Simulation summary

At the PET-OMat-S (machine-learned potential) level, rhombohedral MgZn$_{3}$S$_{3}$Te in R3m, #160 shows a heat of formation of -0.75 eV/atom.

At the DFT (LDA) level, orthorhombic CoCuAl in Imma, #74 (remark: doubtful: it includes the strain energy of another functional's geometry) shows a heat of formation of 0.04 eV/atom.

According to DFT-r2SCAN, rhombohedral Zn$_{3}$HgS$_{2}$Se$_{2}$ in R3m, #160 has a heat of formation of -0.70 eV/atom.

At the OFR2 level, Sb2AuTe4 in P3m1 (remark: doubtful: it includes the strain energy of another functional's geometry) shows a heat of formation of 0.07 eV/atom.